Calculated properties

compound; system; functional; remark; unsigned vacuum potential jump ΔV_vac between opposite faces [eV]
unsupported (111) nanosheet comprising 5 cationic layers of m-HfO2 (P21/c); H2O adsorbed on both faces, 6 per 49 Å² on each; r2SCAN on r2SCAN+rVV10 geometries; "not checked against measurements; some molecules are loosely bound and turn easily; sensitive to the arrangement of H"; 0.01
unsupported (100) nanosheet comprising 6 cationic layers of m-ZrO2 (P21/c); H2O adsorbed on both faces, 1 per 28 Å² on each; PBEsol on r2SCAN+rVV10 geometries; "not checked against measurements; sensitive to the arrangement of H"; 0.00
a free-standing (0001) film of 8 cation layers cut from α (corundum, R-3c) Al2O3; indexed on a 4.8 × 4.8 × 13.0 Å cell, with 1 NH3 taken up on each face per 20 Å² cell; PBEsol on r2SCAN+rVV10 geometries; "not checked against measurements; sensitive to the arrangement of H"; 0.00
unsupported (010) nanosheet comprising 6 cationic layers of m-Hf0.5Zr0.5O2 (P21/c); alternating Hf/Zr layers, coverage of 1 NH3 per 27 Å² surface cell on each side; LDA on r2SCAN+rVV10 geometries; "not checked against measurements; sensitive to the arrangement of H"; 0.03
unsupported (100) slab of rutile TiO2 (space group P42/mnm) containing 6 cation layers; double-sided adsorption, 3 HCl per side per (2×2) cell of 54 Å²; PBEsol on r2SCAN+rVV10 geometries; "not checked against measurements; sensitive to the arrangement of H"; 0.07